Simulation summary

When Lu3Y2GaN6 (lutetium yttrium gallium nitride) in P-6m2 is calculated with r2SCAN meta-GGA, the lowest optical phonon frequency at Γ (imaginary shown as negative) is 75.21 cm^-1, the relative permittivity ε_r (electronic contribution, averaged over directions) is 6.564 and the static refractive index n(0) averaged over directions is 2.562.

When the Er-Pt-Bi compound ErPtBi in F-43m ((001)-plane biaxial strain: +2%) is calculated with DFT (PBEsol) (remark: doubtful), the mean density of states in a window of roughly ±0.2 eV centred on E_F is 2.791 states/eV per atom and the E_strain is 9.083 meV atom⁻¹.